First-principles data

crystal; space group; system; method; result
purple plague (AuAl₂); -; sheared by +4.5% between the [001] and [110] axes; LDA; "reflectivity R(λ = 589 nm) 25.87 %; index of refraction at 589 nm 2.167; k (589 nm) 1.290; index of refraction at 193 nm 0.827; k (193 nm) 1.890"
Re₄Fe₂PtCo₃; #99; -; HSE06; "density of states N(E) averaged over approximately EF ± 0.2 eV 0.484 states/eV per atom; spin polarization ratio near the Fermi energy 9.05 %; maximum spin magnetic moment on a single atom 3.007 Bohr magnetons"